## C3H5N9 [P-1], +3% biaxial strain in the (001) plane
evGW0@r2SCAN results
theoretical energy band gap: 6.88 eV

## Hf2ZrMoN2 [Amm2]
GGA-PBEsol results
theoretical energy band gap: 0.00 eV